Computed values

At the DFT (PBEsol) level, the (221) surface of Ir (Fm-3m) (unreconstructed, vicinal to (111)) (remark: not checked against measurements) shows a surface formation energy of 3.0 J/m2. At the r2SCAN meta-GGA level, a Zn atom (bonded to 4 O; 3.99 Å from the defect) at an O vacancy holding one H (charge +1; as H on metal; the missing O was bonded to 1 In and 3 Zn; nearest metals Zn at 1.7 Å, In at 2.1 Å, Zn at 2.2 Å, Zn at 2.5 Å and Zn at 3.1 Å) in amorphous oxide of In and Zn in the atomic ratio 1:3 (remark: such values missed their lab check; a learned potential made the glass) shows a ⁶⁷Zn quadrupolar coupling constant C_Q of 27.5 MHz and an asymmetry ηQ of the quadrupole coupling tensor of 0.58.